DFT results

ωB97M-V/SMD//B3LYP-D4 with no outer waters run on aqueous conversion of [Fe(OH)3(H2O)3] (distorted octahedral, sextet) to [Fe(OH)3(H2O)2] (trigonal bipyramidal, sextet), balanced by liquid water (remark: not checked against measurements) finished: standard Gibbs energy difference (products − reactants) at 25 °C = -10.3 kJ/mol
PBE0-D3(BJ)/SMD//B3LYP-D4 with no outer waters run on aqueous conversion of [Zr(OH)5(H2O)]⁻ (distorted octahedral, singlet) to [Zr(OH)5]⁻ (trigonal bipyramidal, singlet), balanced by liquid water (remark: not checked against measurements) finished: standard Gibbs energy difference (products − reactants) at 25 °C = -5.5 kJ/mol